DFT results

Formula, Symmetry, Method, Result
Li4Mg4Ge3Se12, Pc, r²SCAN, density 3.73 g/cm³; energy above competing phases 15 meV/atom; cohesive energy 3.42 eV/atom
CoGaSn, F-43m, r²SCAN, density 8.09 g/cm³; energy above competing phases 127 meV/atom; cohesive energy 3.61 eV/atom; states at Fermi level 0.64 per eV per atom
Os2VAl, Fm-3m, r²SCAN, density 14.12 g/cm³; energy above competing phases -96 meV/atom; cohesive energy 6.70 eV/atom; states at Fermi level 0.16 per eV per atom
Bi3Co, P21/c, r²SCAN+rVV10, density 10.93 g/cm³; energy above competing phases 133 meV/atom; cohesive energy 3.02 eV/atom; states at Fermi level 0.51 per eV per atom
GaNiGe, R-3m, PBEsol, density 7.52 g/cm³; energy above competing phases 19 meV/atom; states at Fermi level 0.33 per eV per atom
Fe3MnGe4, R3, r²SCAN, density 7.93 g/cm³; energy above competing phases 145 meV/atom; cohesive energy 4.03 eV/atom; states at Fermi level 0.24 per eV per atom
CaWN2, P-6m2, r²SCAN, density 9.36 g/cm³; energy above competing phases 22 meV/atom; cohesive energy 5.98 eV/atom
BaAc2O4, R-3m, r²SCAN, density 8.05 g/cm³; energy above competing phases 8 meV/atom; cohesive energy 6.26 eV/atom
ScBS3, Pnma, r²SCAN, density 2.64 g/cm³; cohesive energy 5.03 eV/atom
TaCrPb2O6, R-3, r²SCAN, density 9.87 g/cm³; energy above competing phases 27 meV/atom; cohesive energy 5.62 eV/atom
InCsO2, R-3m, r²SCAN, density 6.83 g/cm³; energy above competing phases 47 meV/atom; cohesive energy 3.81 eV/atom
Al3WSc2, R-3m, r²SCAN, density 5.44 g/cm³; energy above competing phases 27 meV/atom; cohesive energy 4.86 eV/atom; states at Fermi level 0.48 per eV per atom